Calculated properties

* thermal Ru ALD (Ru(cymene)(CHD) + O3) on Ru(10-11), doses: 10 Pa for 2 s then 100 Pa for 10 s, with 5 s purges, chd: 1,3-cyclohexadiene, cymene: p-cymene: a mean-field microkinetic model on rev-vdW-DF2 (worse than guessing on published processes) (remark: this model missed its lab check; the model has no sink for the precursor's carbon, so any that stays limits growth; saturation is unsure, as dense layers rebuild the surface; self-limited growth) net Ru deposition per ALD cycle at 300 °C 1.1 atoms/nm², net Ru deposition per ALD cycle at 400 °C 1.1 atoms/nm²